Calculated properties

[r2SCAN+rVV10//rev-vdW-DF2] reaction HCHO* → HCO* + H* on Ru(0001) precovered with 0.6 p-cymene per nm², 1.59 nm² cell, cymene: p-cymene (remark: the same calculation in rev-vdW-DF2 missed its lab check on clean surfaces' barriers; the clean surface's cell may differ in width): transition-state energy relative to that on the clean surface, both referenced to the gas phase = -0.06 eV
[RPBE//rev-vdW-DF2] Si2Cl6* → 2 SiCl3* over the (111) face of C54-structured TiSi2, Si-terminated and bearing 3.7 CH3CH(CH3)O per nm², surface cell area 1.36 nm² (remark: the barrier may be too high, as the path starts above the reactants' lowest state; the surface itself rearranges; the layer rearranges into a higher form than its reference, and a lower one may exist; only an estimate, as no saddle converged; the clean surface's value is doubtful): transition-state energy relative to that on the clean surface, both referenced to the gas phase = 1.37 eV
[RPBE//rev-vdW-DF2] surface reaction WOF4_ad → WOF3_ad + F_ad on Si-terminated WSi2(112) (tetragonal phase) in the presence of 5.6 coadsorbed I per nm², surface cell area 1.24 nm² (remark: the layer has a lower arrangement that the search missed; the surface itself rearranges; the layer rearranges into a higher form than its reference, and a lower one may exist; may include a further rebuilding of the surface; it binds differently on the clean surface; the clean surface's value is doubtful): transition-state energy relative to that on the clean surface, both referenced to the gas phase = 1.53 eV
[rev-vdW-DF2] CH3OH* → CH3* + OH* on the Mo(110) surface with 2.3 (Cp) nm⁻² preadsorbed, surface cell area 1.75 nm² (remark: this method missed its lab check on clean surfaces' barriers; the clean surface's cell may differ in width): transition-state energy relative to that on the clean surface, both referenced to the gas phase = 0.06 eV
[r2SCAN+rVV10//rev-vdW-DF2] elementary step HCOOH* → HCO* + OH* on the Ir(111) surface precovered by acetylacetonate (1.9 per nm²), 1.61 nm² cell, acac: acetylacetonate (remark: the same calculation in rev-vdW-DF2 missed its lab check on clean surfaces' barriers; the clean surface's cell may differ in width): transition-state energy relative to that on the clean surface, both referenced to the gas phase = -0.08 eV
[optB88-vdW//rev-vdW-DF2] the reaction SiH2Cl2* → SiH2Cl* + Cl* on Si-terminated NiSi2(111) precovered with 1.7 PF3 per nm², 1.15 nm² cell (remark: the same calculation in rev-vdW-DF2 missed its lab check on clean surfaces' barriers; only an estimate, as no saddle converged): transition-state energy relative to that on the clean surface, both referenced to the gas phase = -0.17 eV
[RPBE//rev-vdW-DF2] Ta(CH3)3Cl2_ad → Ta(CH3)2Cl2_ad + CH3_ad on Ta-precovered Al3Ta(110) (Al-term., 17.9 Ta_ad/nm²), surface cell area 1.4 nm² (remark: it binds differently on the clean surface; DFT didn't follow the whole path; the clean surface's value is doubtful; further bonds break past the saddle): transition-state energy relative to that on the clean surface, both referenced to the gas phase = -4.23 eV
[optB88-vdW//rev-vdW-DF2] SiH3CH3(ads) → CH3(ads) + SiH3(ads) on the Si-terminated (10-12) surface of NbSi2 at a CH3O precoverage of 7.8 nm⁻², surface cell area 1.53 nm² (remark: the same calculation in rev-vdW-DF2 missed its lab check on clean surfaces' barriers; the surface itself rearranges; the layer rearranges into a higher form than its reference, and a lower one may exist; the clean surface was searched harder than the layer; only an estimate, as no saddle converged; it binds differently on the clean surface): transition-state energy relative to that on the clean surface, both referenced to the gas phase = 1.53 eV